With HSE06, we obtain for a W dopant on a Hf site paired with a La dopant on a Hf site in HfZrO<sub>4</sub> (#7) (polar orthorhombic phase, Hf and Zr in alternate (001) planes, charge -1, spin 1, about C1 symmetry, nucleus: Zr with 7 O at 2.03 to 2.26 Å, 3.45 Å from the atom with the most spin) (remark: hardly checked against measurements for such a metal; the isotropic part is numerically unsure by about 3 MHz; the isotropic part lacks core polarization) a ⁹¹Zr isotropic hyperfine coupling constant of -6.10 MHz. Calculations on a Hf dopant on a Zr site paired with a F dopant on an O site in monoclinic ZrO<sub>2</sub> (#14) (charge 0, spin 1/2, on the O site with 3 Zr at a mean 2.09 Å, about C1 symmetry, nucleus: Zr with 7 O at 2.07 to 2.26 Å, 3.39 Å from the atom with the most spin) with r2SCAN on HSE06 geometries (remark: hardly checked against measurements for such a metal; much of the isotropic part may be the PAW potential's error; the isotropic part is numerically unsure by about 3 MHz; the orbital term is left out, and may be large; the isotropic part lacks core polarization; in a test radical the isotropic part was over 25% off the all-electron value) yield a ⁹¹Zr isotropic hyperfine coupling constant of -3.33 MHz.